Simulation summary

bare molybdenum(110), reaction MoCl5 → MoCl4* + Cl* at a full inhibitor layer of 3-hexyne (bound by hexyne → C6H9* + ½ H2; 3.3 per nm²), less one molecule per cell,, simulation cell cross-section 1.54 nm²; r2SCAN+rVV10 (remark: an unconfirmed saddle); Bader charge of the reacting Cl atom at the transition state: -0.61 e